CdNi2TeO6 [R3] by HSE06, on the structure from r²SCAN+U, of the electrons alone, at long wavelengths => n (HSE06) 2.053, HSE06 birefringence 0.024